DFT results

NiGe(BO3)2 (R-3) by r2SCAN+U -> energy of the cheapest swap of two unlike atoms 2.43 eV
AgZn3ScO5 (R3m), elements: metals by r2SCAN -> energy of the cheapest swap of two unlike atoms 1.25 eV
tetragonal Al3SbP2 (#119), elements: metals by r2SCAN+rVV10 -> energy of the cheapest swap of two unlike atoms 3.47 eV
triclinic LiAc2AgO4 (#2) by r2SCAN -> energy of the cheapest swap of two unlike atoms 0.58 eV